Calculated properties

Ge at the Σ5 (001) twist grain boundary in fcc Ir (one solute atom per 0.74 nm²) was studied in r2SCAN meta-GGA (remark: this method missed its lab check), where its solute binding energy at the most stable site relative to a substitutional site in bulk Ir, negative if bound equals -0.84 eV.